Computed values

HSE06 run on rutile germanium oxide in P4₂/mnm, #136, oxygen vacancy neighboring aluminum at the germanium position, energetically preferred configuration in each charge state (remark: not checked against measurements) finished: minimum principal component of the elastic dipole tensor, charge state +1, Fermi level at the valence band maximum (positive for expansion) = -5.5 eV, second-largest principal value of the elastic dipole tensor P_ij at q = +1 with the Fermi level at the valence band edge (positive sign for expansion) = 3.2 eV, largest elastic dipole eigenvalue at charge +1, Fermi energy at the valence-band maximum (positive if the lattice expands) = 9.4 eV
HSE06 run on wurtzite AlN in P63mc, S on N's site next to Zr on Al's site, in its lowest form at each charge (remark: not checked against measurements) finished: minimum principal component of the elastic dipole tensor, charge state +1, Fermi level at the valence band maximum (positive for expansion) = 26.3 eV, second-largest principal value of the elastic dipole tensor P_ij at q = +1 with the Fermi level at the valence band edge (positive sign for expansion) = 28.5 eV, largest elastic dipole eigenvalue at charge +1, Fermi energy at the valence-band maximum (positive if the lattice expands) = 29.6 eV
r2SCAN run on cubic yttrium(III) oxide, zirconium at the yttrium position neighboring zirconium at the yttrium position, energetically preferred configuration in each charge state (remark: the supercell may bias an open shell's anisotropy; not checked against measurements) finished: minimum principal component of the elastic dipole tensor, charge state -1, Fermi level at the valence band maximum (positive for expansion) = -8.3 eV, second-largest principal value of the elastic dipole tensor P_ij at q = -1 with the Fermi level at the valence band edge (positive sign for expansion) = -5.1 eV, largest elastic dipole eigenvalue at charge -1, Fermi energy at the valence-band maximum (positive if the lattice expands) = -2.0 eV
r2SCAN run on diamond cubic Si in Fd-3m, Se on Si's site next to interstitial Ni, in its lowest form at each charge finished: algebraically smallest eigenvalue of P_ij, the elastic dipole tensor, in the 0 charge state (positive if the crystal expands) = 1.9 eV, intermediate eigenvalue of the elastic dipole tensor in charge state 0 (positive for lattice expansion) = 2.4 eV, maximum eigenvalue of the elastic dipole tensor P_ij for q = 0 (positive = expansive) = 8.1 eV